{"compound": "monoclinic K2SnCl6", "method": "r2SCAN+rVV10 shifted to the HSE06 gap", "direct absorption onset at α = 1 μm⁻¹ [eV]": 4.46, "calculated optical absorption onset relative to Eg [eV]": 0.33, "direct absorption onset at α = 10 μm⁻¹ [eV]": 4.86, "α at 589 nm (direct transitions only) [per μm]": 0.00, "theoretical maximum power conversion efficiency of a 0.5 μm thick solar cell from direct absorption [%]": 0.0}
{"compound": "C10H10AgN3O5", "space_group": "P-1", "method": "r2SCAN+rVV10 shifted to the HSE06 gap", "direct absorption onset at α = 1 μm⁻¹ [eV]": 4.03, "calculated optical absorption onset relative to Eg [eV]": 0.10, "direct absorption onset at α = 10 μm⁻¹ [eV]": 4.79, "α at 589 nm (direct transitions only) [per μm]": 0.00, "theoretical maximum power conversion efficiency of a 0.5 μm thick solar cell from direct absorption [%]": 0.0}
{"compound": "sarcopside-type Ni3(PO4)2", "method": "r2SCAN+U shifted to the HSE06 gap", "direct absorption onset at α = 1 μm⁻¹ [eV]": 5.38, "calculated optical absorption onset relative to Eg [eV]": 0.23, "direct absorption onset at α = 10 μm⁻¹ [eV]": 5.64, "α at 589 nm (direct transitions only) [per μm]": 0.00, "theoretical maximum power conversion efficiency of a 0.5 μm thick solar cell from direct absorption [%]": 0.0}
{"compound": "Cd2Si(P2O7)2", "space_group": "C2/c", "method": "r2SCAN shifted to the HSE06 gap", "direct absorption onset at α = 1 μm⁻¹ [eV]": 6.93, "calculated optical absorption onset relative to Eg [eV]": 0.74, "direct absorption onset at α = 10 μm⁻¹ [eV]": 7.93, "α at 589 nm (direct transitions only) [per μm]": 0.00, "theoretical maximum power conversion efficiency of a 0.5 μm thick solar cell from direct absorption [%]": 0.0}